compound & space group & system & theory & theoretical electronic band gap [eV] \\
\hline
Ca1 Mg1 O5 Zn3 & No. 44 & - & SG4 & 1.35 \\
As3 Ga2 In4 P3 & No. 156 & pressure: 4 GPa & DFT-LDA & 0.16 \\